Calculated properties

[DFT (PBEsol)] WPt6Ag in P4/mmm, V_{W}^0 defect, 32-atom cell, from the pure elements: E_f = 2.03 eV
[HSE06 hybrid DFT] BaMg2Sn2 in P4/nmm, (1 0 0) slab, 9.7 Å film: calculated band-gap energy = 0.00 eV
[HSE06 hybrid DFT] Ti2TaZn6 in P6/mmm, Ag_{Zn} defect, 1 in 18: N(E) within ~0.4 eV of EF = 0.499 states/eV per atom
[r2SCAN meta-GGA] HfZrSn in Pnma, (0 0 1) slab, 13.6 Å film: N(E) within ~0.2 eV of EF = 0.878 states/eV per atom
[MGGAC] TiAuAl in I4mm, (1 1 0) slab, 8.3 Å film: E_vac − EF = 4.44 eV
[DFT (PBEsol)] Ti2MoGe6 in C222, (0 0 1) slab, 13.4 Å film: surface energy γ = 1.71 J/m²
[DFT (PBEsol)] Y2FeIrGa4 in Amm2, Ir_{Y}^0 defect (next to 2 Fe, 10 Ga, 3 Ir and 2 Y), 32-atom cell, from the pure elements (remark: not the ground state): E_f = 2.57 eV
[DFT (PBEsol)] Ti5WCo4 in P4/mmm: volume per atom = 13.2 Å^3/atom
[r2SCAN meta-GGA] Ta3Pd in Pm-3n, neutral Pd vacancy, 32-atom cell: mean outward displacement of first-shell atoms from the defect site = -0.050 Å, largest displacement of a host atom = 0.060 Å
[HSE06 hybrid DFT] Ca2Zn7Al in P-4m2, neutral Ca vacancy, 30-atom cell: N(E) within ~0.4 eV of EF = 0.431 states/eV per atom
[DFT (PBEsol)] TaNb2Ru5 in Pbam, (1 0 0) slab, 8.1 Å film: surface energy γ = 3.10 J/m²
[HSE06 hybrid DFT] HfNb2Ga2 in P4/mbm, (1 0 0) slab, 10.5 Å film: N(E) within ~0.2 eV of EF = 0.716 states/eV per atom
[DFT (PBEsol)] Mg2Ni3In in P63/mmc: N(E) within ~0.4 eV of EF = 0.676 states/eV per atom
[r2SCAN meta-GGA] NaNiAsO4 in R-3: a-axis length = 4.942 Å, length of lattice vector c = 26.40 Å; vs measured: a = 4.955, c = 26.47 Å
[SOGGA] Y2Cu2P3 in P-1: N(E) within ~0.4 eV of EF = 0.163 states/eV per atom
[HSE06 hybrid DFT] Mg2Pb2SnS5 in R3m, neutral Mg vacancy (site 1 of 2), 30-atom cell: calculated largest energy gap near the Fermi level = 1.076 eV, calculated electronic gap between occupied and empty levels = 0.447 eV
[DFT (PBEsol)] HfZrTi2O8 in I-4: volume per atom = 10.5 Å^3/atom
[HSE06 hybrid DFT] SrIn6Ga2 in P4/mmm, Ge_{Ga} defect, 1 in 8: ΔE_sub = 0.16 eV
[r2SCAN meta-GGA] CoPdAu2Sn4 in C2/m: heat of formation = -0.18 eV per atom
[HSE06 hybrid DFT] Ti3AlC in Pm-3m, As substituting for Al, 14.3% As: N(E) within ~0.4 eV of EF = 0.493 states/eV per atom
[r2SCAN meta-GGA] NaGeP in P63mc, (10-10) surface, 12.5 Å film: ionization potential = 3.82 eV
[HSE06 hybrid DFT] Ge8S3Se5 in P1, O_{i}^0 defect, 32-atom cell, from the pure elements (remark: doubtful: it includes the strain energy of another functional's geometry): E_f = -0.42 eV
[M08-SO] Ga2S2Te in I41md, Sn substituting for S, 1 in 16: calculated largest energy gap near the Fermi level = 3.918 eV, calculated electronic gap between occupied and empty levels = 3.918 eV
[DD-r²SCANH] sodium manganese silicate (Na2MnSiO4) in Pc, Mn_{i}^0 defect, 32-atom cell: calculated electronic gap between occupied and empty levels = 1.133 eV, M_tot per cell = 23 μ_B, largest local spin magnetic moment μ_spin = 4.307 μ_B
[r2SCAN meta-GGA] tantalum phosphide (TaP) in I41md, (1 0 0) slab, 5.0 Å film: surface energy γ = 2.95 J/m²
[WC] oP10-chromium tetraboride: N(E) within ~0.4 eV of EF = 0.123 states/eV per atom
[DFT-LDA] CdAt2 in R-3m, 2D sheet, 1 layer: ionization potential = 5.88 eV
[r2SCAN meta-GGA] Cd8STe7 in Amm2, Se_{Te} defect (site 4 of 4), 1 in 14: a-axis length = 9.158 Å, length of lattice vector b = 9.157 Å, length of lattice vector c = 12.78 Å, mean distance between the dopant and its 4 nearest neighbours = 2.679 Å, change in cell volume per atom = -1.217 %
[PET-OMat-S (machine-learned potential)] ZrNbNiP in P21/m: softest optical mode frequency at q = 0 (negative if unstable) = 115.0 cm⁻¹
[vdW-DF3-opt2] trirutile zinc tantalate, (1 0 0) slab, 9.5 Å film: ionization potential = 7.92 eV
[DFT (PBEsol)] clinopyroxene NaScGe2O6, (0 0 1) slab, 8.0 Å film: CBM depth below vacuum = 4.16 eV
[HSE03] Mn4FeGe3 in P-31m, neutral Mn interstitial, 32-atom cell: N(E) within ~0.4 eV of EF = 0.400 states/eV per atom, spin polarization near the Fermi level = -36.71 %, M_tot per cell = 67.28 μ_B, largest local spin magnetic moment μ_spin = 3.805 μ_B